Relaxed structures from a DFT study of P on Si's site next to a vacancy of Si in HfSiO4 (I41/amd)

They can include metastable forms, forms that only their symmetry keeps from distorting, and reference structures, such as a clean host or a free molecule. Many lattices were held, and may come from another functional. Learned potentials proposed many of the starting structures, and made any amorphous part.

A supercell with the defect (16 Hf, 64 O, 1 P and 14 Si atoms, charge -3), relaxed in r2SCAN:
95
Lattice="-6.5812 -6.5812 -5.9708 -6.5812 6.5812 5.9708 -6.5812 6.5812 -5.9708" pbc="T T T"
O -13.14 0.425 -10.787
Si -13.18 1.656 -9.728
O -14.416 1.659 -8.677
O -11.986 1.658 -8.627
Hf -9.793 1.651 -8.187
O -9.892 -2.827 -7.799
O -9.862 -0.434 -7.781
O -9.867 3.728 -7.771
O -16.383 3.741 -7.731
O -13.175 3.722 -7.133
Si -9.866 -1.639 -6.701
Hf -13.156 1.644 -6.715
Si -9.876 4.931 -6.693
Si -16.424 4.967 -6.683
O -11.088 1.65 -6.285
O -8.644 1.645 -6.218
O -8.641 -1.678 -5.642
O -11.078 -1.595 -5.643
O -11.087 4.878 -5.621
O -17.663 4.959 -5.634
O -15.225 5.001 -5.58
O -8.664 4.975 -5.619
Hf -13.134 5.047 -5.271
Hf -6.58 -1.631 -5.187
Si -9.885 1.647 -5.187
Hf -6.581 4.928 -5.229
O -12.789 7.001 -4.896
O -6.556 -3.705 -4.841
O -13.13 0.427 -4.833
O -6.569 0.396 -4.809
O -13.135 2.9 -4.809
O -6.571 2.904 -4.777
Si -11.518 8.224 -4.476
O -9.901 0.417 -4.125
O -9.908 2.88 -4.125
O -16.477 7.001 -4.143
O -10.263 7.002 -4.039
Si -6.566 1.644 -3.764
Si -13.151 1.651 -3.77
Hf -9.905 -1.752 -3.723
Hf -16.497 4.928 -3.709
Hf -9.862 5.041 -3.714
O -7.807 -1.708 -3.339
O -5.379 -1.663 -3.317
O -7.806 5.011 -3.336
O -5.38 4.962 -3.314
O -11.983 4.896 -3.217
O -14.333 4.975 -3.246
O -14.39 1.635 -2.737
O -11.953 1.648 -2.666
O -7.81 1.636 -2.699
O -5.37 1.637 -2.65
O -11.893 8.23 -2.708
O -14.464 8.23 -2.572
Si -6.605 -1.675 -2.256
Hf -9.875 1.642 -2.24
P -13.165 4.932 -2.249
Si -6.605 4.971 -2.25
Hf -9.896 8.23 -2.204
Hf -3.25 1.643 -1.943
O -3.312 -0.461 -1.816
O -9.847 -0.425 -1.803
O -9.858 3.72 -1.821
O -9.804 6.135 -1.767
O -13.188 3.758 -1.262
O -6.644 -0.449 -1.21
O -6.643 3.739 -1.215
O -13.147 6.087 -1.237
O -6.592 6.161 -1.166
O -13.152 10.337 -1.157
Hf -13.211 8.266 -1.058
Hf -13.25 1.611 -0.782
Hf -6.557 1.654 -0.777
Si -9.852 4.905 -0.723
O -1.985 1.669 -0.418
O -8.622 1.647 -0.289
O -4.567 1.633 -0.271
O -11.058 1.654 -0.338
O -11.087 8.225 -0.34
O -8.639 8.232 -0.291
O -11.102 4.913 0.314
O -8.65 4.868 0.359
Hf -6.553 4.83 0.747
Si -9.86 1.648 0.762
Si -9.888 8.229 0.772
O -6.203 2.852 1.062
O -9.902 2.873 1.828
O -9.888 6.972 1.793
O -9.88 9.485 1.797
O -3.67 2.852 1.928
Hf -9.869 4.947 2.251
O -7.793 4.902 2.643
O -5.366 4.993 2.671
Si -6.587 4.943 3.717
O -6.6 6.142 4.8

A supercell with the defect (16 Hf, 64 O, 1 P and 14 Si atoms, charge -3), relaxed in HSE06:
95
Lattice="-6.5812 -6.5812 -5.9708 -6.5812 6.5812 5.9708 -6.5812 6.5812 -5.9708" pbc="T T T"
O -13.144 0.427 -10.79
Si -13.183 1.655 -9.728
O -14.416 1.658 -8.674
O -11.992 1.658 -8.625
Hf -9.795 1.652 -8.184
O -9.89 -2.825 -7.8
O -9.863 -0.437 -7.783
O -9.867 3.732 -7.773
O -16.384 3.745 -7.732
O -13.172 3.724 -7.131
Si -9.864 -1.639 -6.701
Hf -13.157 1.644 -6.715
Si -9.874 4.932 -6.692
Si -16.424 4.969 -6.683
O -11.087 1.652 -6.285
O -8.651 1.647 -6.218
O -8.644 -1.678 -5.638
O -11.075 -1.598 -5.642
O -11.084 4.882 -5.62
O -17.661 4.96 -5.632
O -15.227 5.002 -5.58
O -8.667 4.975 -5.615
Hf -13.131 5.05 -5.277
Hf -6.581 -1.63 -5.182
Si -9.888 1.649 -5.185
Hf -6.582 4.925 -5.227
O -12.782 7.002 -4.908
O -6.559 -3.708 -4.843
O -13.128 0.429 -4.837
O -6.572 0.393 -4.803
O -13.132 2.897 -4.812
O -6.572 2.903 -4.775
Si -11.518 8.223 -4.477
O -9.902 0.421 -4.122
O -9.91 2.878 -4.121
O -16.474 7.003 -4.141
O -10.267 7.003 -4.03
Si -6.568 1.643 -3.762
Si -13.148 1.651 -3.771
Hf -9.908 -1.755 -3.721
Hf -16.499 4.927 -3.711
Hf -9.863 5.044 -3.711
O -7.805 -1.71 -3.34
O -5.382 -1.665 -3.318
O -7.805 5.009 -3.337
O -5.382 4.963 -3.317
O -11.984 4.899 -3.218
O -14.331 4.976 -3.248
O -14.383 1.634 -2.737
O -11.953 1.646 -2.666
O -7.809 1.637 -2.695
O -11.896 8.229 -2.707
O -5.375 1.637 -2.647
O -14.47 8.229 -2.561
Si -6.605 -1.677 -2.257
Si -6.605 4.972 -2.25
Hf -9.874 1.642 -2.239
P -13.166 4.933 -2.249
Hf -9.902 8.23 -2.205
Hf -3.246 1.644 -1.934
O -3.31 -0.461 -1.816
O -9.85 -0.427 -1.805
O -9.859 3.722 -1.821
O -9.806 6.131 -1.768
O -13.187 3.761 -1.263
O -6.644 -0.453 -1.209
O -6.64 3.743 -1.213
O -13.149 6.086 -1.237
O -6.592 6.159 -1.166
O -13.155 10.337 -1.159
Hf -13.214 8.268 -1.067
Hf -13.249 1.607 -0.785
Hf -6.551 1.654 -0.776
Si -9.853 4.904 -0.722
O -1.977 1.668 -0.43
O -8.621 1.647 -0.29
O -4.564 1.636 -0.272
O -11.05 1.653 -0.339
O -11.082 8.227 -0.343
O -8.64 8.233 -0.293
O -11.1 4.912 0.317
O -8.652 4.868 0.36
Hf -6.55 4.827 0.744
Si -9.856 1.648 0.762
Si -9.886 8.23 0.771
O -6.199 2.85 1.053
O -9.898 2.871 1.83
O -9.887 6.972 1.789
O -9.88 9.486 1.793
O -3.676 2.851 1.938
Hf -9.867 4.95 2.249
O -7.79 4.903 2.64
O -5.369 4.989 2.669
Si -6.588 4.943 3.715
O -6.6 6.138 4.801

A supercell with the defect (16 Hf, 64 O, 1 P and 14 Si atoms, charge -3), relaxed in PBEsol:
95
Lattice="-6.5812 -6.5812 -5.9708 -6.5812 6.5812 5.9708 -6.5812 6.5812 -5.9708" pbc="T T T"
O -13.14 0.424 -10.795
Si -13.176 1.657 -9.725
O -14.414 1.659 -8.663
O -11.978 1.659 -8.616
Hf -9.785 1.652 -8.189
O -9.893 -2.828 -7.809
O -9.862 -0.431 -7.792
O -9.867 3.725 -7.782
O -16.38 3.737 -7.741
O -13.174 3.722 -7.121
Si -9.867 -1.638 -6.702
Hf -13.156 1.645 -6.716
Si -9.876 4.931 -6.693
Si -16.424 4.966 -6.684
O -11.09 1.652 -6.295
O -8.641 1.645 -6.227
O -8.64 -1.677 -5.633
O -11.082 -1.593 -5.635
O -11.089 4.877 -5.611
O -17.665 4.959 -5.626
O -15.224 5 -5.571
O -8.661 4.975 -5.609
Hf -13.136 5.047 -5.269
Hf -6.58 -1.633 -5.19
Si -9.887 1.648 -5.186
Hf -6.581 4.93 -5.229
O -12.79 7.001 -4.898
O -6.556 -3.704 -4.849
O -13.129 0.422 -4.843
O -6.57 0.394 -4.823
O -13.134 2.903 -4.818
O -6.571 2.904 -4.792
Si -11.518 8.224 -4.476
O -9.901 0.414 -4.116
O -9.91 2.883 -4.115
O -16.476 6.999 -4.136
O -10.261 7.002 -4.037
Si -13.149 1.65 -3.77
Si -6.565 1.643 -3.765
Hf -9.903 -1.752 -3.725
Hf -16.496 4.931 -3.709
Hf -9.862 5.041 -3.714
O -7.809 -1.708 -3.348
O -5.377 -1.662 -3.325
O -14.338 4.976 -3.257
O -7.807 5.009 -3.346
O -5.378 4.961 -3.324
O -11.979 4.894 -3.227
O -14.393 1.634 -2.729
O -11.951 1.647 -2.656
O -7.81 1.636 -2.69
O -11.896 8.23 -2.7
O -5.365 1.636 -2.644
O -14.455 8.229 -2.573
Si -6.606 -1.675 -2.255
Hf -9.875 1.642 -2.239
P -13.166 4.932 -2.248
Si -6.605 4.97 -2.249
Hf -9.899 8.231 -2.203
Hf -3.251 1.644 -1.954
O -3.313 -0.458 -1.825
O -9.848 -0.424 -1.816
O -9.857 3.719 -1.832
O -9.802 6.139 -1.777
O -6.648 -0.444 -1.2
O -6.645 3.735 -1.205
O -13.189 3.754 -1.25
O -13.147 6.091 -1.225
O -6.592 6.162 -1.155
O -13.153 10.336 -1.148
Hf -13.21 8.267 -1.047
Hf -13.258 1.611 -0.781
Hf -6.554 1.653 -0.778
Si -9.851 4.906 -0.723
O -1.994 1.673 -0.419
O -8.622 1.646 -0.302
O -4.564 1.634 -0.279
O -11.064 1.655 -0.348
O -11.093 8.226 -0.347
O -8.639 8.232 -0.298
O -11.104 4.913 0.323
O -8.647 4.869 0.369
Hf -6.555 4.83 0.748
Si -9.863 1.648 0.759
Si -9.889 8.229 0.774
O -6.206 2.852 1.061
O -9.901 2.875 1.836
O -9.889 6.972 1.806
O -9.88 9.486 1.81
O -3.667 2.852 1.93
Hf -9.87 4.946 2.251
O -7.796 4.904 2.634
O -5.364 4.994 2.662
Si -6.588 4.944 3.717
O -6.602 6.145 4.811

A supercell with the defect (16 Hf, 64 O, 1 P and 14 Si atoms, charge -3), relaxed in RPBE:
95
Lattice="-6.5812 -6.5812 -5.9708 -6.5812 6.5812 5.9708 -6.5812 6.5812 -5.9708" pbc="T T T"
O -13.137 0.42 -10.783
Si -13.171 1.657 -9.723
O -14.416 1.659 -8.675
O -11.97 1.659 -8.624
Hf -9.779 1.651 -8.196
O -9.894 -2.83 -7.8
O -9.857 -0.426 -7.783
O -9.863 3.721 -7.773
O -16.379 3.733 -7.734
O -13.177 3.717 -7.131
Si -9.868 -1.636 -6.703
Hf -13.155 1.645 -6.713
Si -9.876 4.929 -6.694
Si -16.424 4.966 -6.687
O -11.091 1.651 -6.285
O -8.632 1.644 -6.225
O -8.638 -1.681 -5.642
O -11.088 -1.586 -5.648
O -11.094 4.87 -5.623
O -17.67 4.959 -5.639
O -15.222 5 -5.581
O -8.658 4.979 -5.62
Hf -13.139 5.049 -5.268
Hf -6.58 -1.63 -5.187
Si -9.881 1.648 -5.19
Hf -6.581 4.928 -5.229
O -12.805 7.001 -4.877
O -6.553 -3.7 -4.838
O -13.137 0.418 -4.828
O -6.568 0.394 -4.814
O -13.142 2.907 -4.805
O -6.57 2.906 -4.781
Si -11.518 8.224 -4.476
O -9.894 0.409 -4.13
O -9.903 2.888 -4.129
O -16.478 6.995 -4.148
O -10.247 7.002 -4.058
Si -6.561 1.644 -3.763
Si -13.156 1.65 -3.766
Hf -9.901 -1.754 -3.728
Hf -16.496 4.928 -3.711
Hf -9.858 5.043 -3.718
O -7.811 -1.707 -3.339
O -5.372 -1.662 -3.313
O -14.341 4.981 -3.253
O -7.809 5.01 -3.337
O -5.373 4.963 -3.311
O -11.973 4.886 -3.22
O -14.403 1.636 -2.73
O -11.95 1.648 -2.666
O -7.812 1.636 -2.699
O -5.357 1.636 -2.651
O -11.89 8.229 -2.711
O -14.447 8.228 -2.603
Si -6.605 -1.674 -2.254
Hf -9.877 1.642 -2.242
P -13.165 4.931 -2.248
Si -6.604 4.97 -2.247
Hf -9.892 8.23 -2.207
Hf -3.25 1.644 -1.941
O -3.317 -0.456 -1.816
O -9.845 -0.42 -1.807
O -9.855 3.715 -1.824
O -9.802 6.143 -1.769
O -13.195 3.75 -1.255
O -6.649 -0.44 -1.208
O -6.646 3.731 -1.213
O -13.143 6.094 -1.231
O -6.596 6.166 -1.164
O -13.148 10.333 -1.158
Hf -13.211 8.266 -1.058
Hf -13.264 1.612 -0.773
Hf -6.561 1.654 -0.774
Si -9.852 4.906 -0.725
O -2.001 1.671 -0.386
O -8.62 1.646 -0.29
O -4.569 1.634 -0.268
O -11.072 1.656 -0.34
O -11.101 8.226 -0.339
O -8.638 8.233 -0.29
O -11.108 4.913 0.31
O -8.645 4.869 0.359
Si -9.867 1.648 0.757
Hf -6.558 4.829 0.751
Si -9.893 8.229 0.772
O -6.22 2.852 1.081
O -9.904 2.878 1.824
O -9.891 6.969 1.796
O -9.881 9.488 1.801
O -3.654 2.852 1.908
Hf -9.87 4.948 2.25
O -7.798 4.899 2.645
O -5.358 5.001 2.673
Si -6.586 4.946 3.717
O -6.606 6.15 4.802
